DFT results

Calculations on indium on the ruthenium sublattice at the γus configuration for (10-10) slip by 1/3[-12-10] in elemental ruthenium (Ru) (P63/mmc) with DFT (r2SCAN) (remark: not checked against measurements) yield an E_seg at the site nearest the fault plane, negative for binding of -0.744 eV.
With HSE06 on r2SCAN geometries, we obtain for substitutional P on the C site at the (4,2) single Shockley stacking fault on the (0001) plane in carborundum (SiC) (P63mc) (6H polytype, Zhdanov notation read towards the Si face, charge state +1) (remark: not checked against measurements) a dopant segregation energy at the site closest to the fault plane, taken from the side of the polar fault with the lower dopant energy, negative values meaning segregation is favored of 0.079 eV and a dopant segregation energy at the most favorable site near the fault, taken from the side of the polar fault with the lower dopant energy, negative values meaning segregation is favored of -0.038 eV.